First-principles data

| Formula | System | Method | Remark | ε(0/-1) − E_VBM, a-InGaZnO₄ [eV] |
|---|---|---|---|---|
| Mg_Ga near the a-SiO₂/a-InGaZnO₄ interface | distance from interface 1 into the amorphous InGaZnO₄: 2.7 Å | TASK | one site in one model; a metastable level in HSE06; the glass itself may hold the carrier; the same calculation in HSE06 missed its lab check | 0.07 |
| interstitial O near the interface of amorphous Al2O3 on amorphous InGaZnO4 | 0.9 Å into the amorphous Al2O3 from interface 2, bonded to 2 O at charge +2, bonded to 3 Al at charge -2 | TASK | one site in one model; a metastable level in HSE06; not converged with the cell's size; the same calculation in HSE06 missed its lab check | 1.20 |